At the PET-OMat-S (machine-learned potential) level, AgCaGaMgSe₄ (space group I4̄, tetragonal) shows a ΔHf of -1.0 eV/atom.
According to HSE12, the (100) face of CoMo₃Ni₂Si₃ (space group Imm2, orthorhombic) (7.4-Å-thick slab) has a work function φ of 4.9 eV.